We ran PBEsol+DMFT on Cr$_3$CAs (space group Cmcm) (remark: not the ground state) and found that its largest lasting moment of a d shell in the paramagnet is 1.346 μB, its largest instantaneous moment of a d shell is 2.284 μB and its mass enhancement of the quasiparticles is 2.518.
We ran rev-vdW-DF2 on MnNi$_2$Al$_3$ (space group P4/mmm) and found that its density of states within about 0.4 eV of the Fermi level is 0.471 states/eV per atom, its spin polarisation near the Fermi level is -9.22 % and its largest spin moment on one atom is 2.275 μB.